Computed values

Q: What does r2SCAN, for one domain at 0 K give for iodargyrite (AgI)?
A: The absolute value of the piezoelectric charge constant d33 along the c axis is 16.5 pC/N.

Q: What does r2SCAN, for one domain at 0 K give for Al1 N2 Y1 [P3121]?
A: The absolute value of the piezoelectric charge constant d33 along the c axis is 0.0 pC/N.

Task: estimate the r2SCAN, for one domain at 0 K result for Cs3TaNb2O6F6 [Pc].
Answer: absolute value of the piezoelectric charge constant d33 along the c axis 12.4 pC/N

Q: What does r2SCAN, for one domain at 0 K give for B6 Ba4 Be2 Cl3 Na1 O18 Zr2 [P42nm]?
A: The absolute value of the piezoelectric charge constant d33 along the c axis is 25.5 pC/N.

Task: estimate the r2SCAN, for one domain at 0 K result for Al1 K1 S3 Zn1 [Cc].
Answer: absolute value of the piezoelectric charge constant d33 along the c axis 2.3 pC/N

Q: What does r2SCAN, for one domain at 0 K give for Ba3 O10 Zn7 [Cmc21]?
A: The absolute value of the piezoelectric charge constant d33 along the c axis is 101.8 pC/N.

Q: What does r2SCAN, for one domain at 0 K give for ordered Sc0.5Al0.5N [Pna21]?
A: The absolute value of the piezoelectric charge constant d33 along the c axis is 47.4 pC/N.

Task: estimate the r2SCAN, for one domain at 0 K result for wurtzite LaN.
Answer: absolute value of the piezoelectric charge constant d33 along the c axis 82.8 pC/N

Task: estimate the r2SCAN, for one domain at 0 K result for NaBa4Sc2B8O18ICl2 [P42nm].
Answer: absolute value of the piezoelectric charge constant d33 along the c axis 10.7 pC/N

Q: What does PBEsol, for one domain at 0 K give for Ba1 Nb6 O21 Rb6 Sn1 [R3]?
A: The absolute value of the piezoelectric charge constant d33 along the c axis is 10.6 pC/N.

Task: estimate the r2SCAN, for one domain at 0 K result for B3 Nb1 O13 Ti3 [R3].
Answer: absolute value of the piezoelectric charge constant d33 along the c axis 0.5 pC/N

Q: What does r2SCAN+U+rVV10, for one domain at 0 K give for Ca2 Fe1 O6 Ta1 [R3]?
A: The absolute value of the piezoelectric charge constant d33 along the c axis is 31.2 pC/N.